Computed values

crystal & case & method & remark & Ta 4f7/2 core-level binding energy relative to EF (calibrated against one experimental peak) [eV] \\
\hline
bare θ-TaN(0001), ending in Ta & surface Ta atom (bonded to 3 N, and to 2 O of the adsorbate; level with the adsorbate-free surface's top heavy atom) beside reacted hexafluoroacetylacetone (enol) (split into C5HF6O2 (on Ta) and H (on Ta)), 1.12 nm⁻² coverage & RPBE ΔSCF on r2SCAN+rVV10 geometries & its lab check passed, but had no case like this; the surface is metastable, as it has a lower form; its calibration, in a metal, may not carry over; other products may be lower & 23.27 \\